Task: estimate the r2SCAN+rVV10 result for the reaction Ca-O + H2 → Ca-H + H-O of one molecule with one Ca-O bond in CaMgSi$_{2}$O$_{6}$ in the amorphous state (at one 2.24 Å bond picked for a low transition state, with the attacked Ca bonded to 5 O, and the leaving O to 1 Si, 1 Mg and 1 Ca at angles of 99° and 107° to the bond) (remark: a learned potential made the glass; other bonds change too; the attacked bond doesn't fully break).
Answer: ZPE correction to the barrier measured from the separated reactants (free gas and empty glass) 0.14 eV and ZPE-corrected minus uncorrected reaction energy (both measured from the free gas and the empty glass) 0.20 eV

Q: What does r2SCAN+rVV10 give for the reaction Al-O + NH3 → Al-NH2 + H-O of one molecule with one Al-O bond in Al$_{2}$SiO$_{5}$ in the amorphous state (one site chosen for a low-lying TS, d(Al–O) = 1.7 Å, ∠Al–O–Al = 126°, 4 O on the attacked Al, 2 Al on the leaving O) (remark: a learned potential made the glass; other bonds change too; the attacked bond doesn't fully break)?
A: The ZPE correction to the barrier measured from the separated reactants (free gas and empty glass) is 0.00 eV and the ZPE-corrected minus uncorrected reaction energy (both measured from the free gas and the empty glass) is 0.13 eV.

Q: What does r2SCAN+rVV10 give for the reaction La-O + H2 → La-H + H-O of one molecule with one La-O bond in La$_{2}$O$_{3}$ in the amorphous state (attack at the La of one LaO7 unit, 2.41 Å bond taken as typical, leaving O shared by 3 La at 104° and 122° to this bond) (remark: a learned potential made the glass; other bonds change too; the attacked bond doesn't fully break; includes a lasting rearrangement of the glass; the product is barely a minimum)?
A: The ZPE correction to the barrier measured from the separated reactants (free gas and empty glass) is 0.10 eV and the ZPE-corrected minus uncorrected reaction energy (both measured from the free gas and the empty glass) is 0.14 eV.

Task: estimate the r2SCAN+rVV10 result for the reaction Ge-Ge + HCl → Ge-Cl + H-Ge of one molecule with one Ge-Ge bond in amorphous GeSe (at one 2.5 Å bond picked as typical, with the attacked Ge bonded to 3 Se and 1 Ge, and the leaving Ge to 4 Ge at angles of 82°, 107° and 112° to the bond) (remark: a learned potential made the glass; other bonds change too).
Answer: ZPE correction to the barrier measured from the separated reactants (free gas and empty glass) -0.04 eV